{"compound": "single gas-phase pair of neutral Ir and Tl atoms", "system": "lowest state found, impact parameter b = 0, vs. E_cm", "method": "scalar-relativistic CCSD(T)", "remark": "not checked against measurements", "distance of closest approach (at 300 eV) [Å]": 1.043}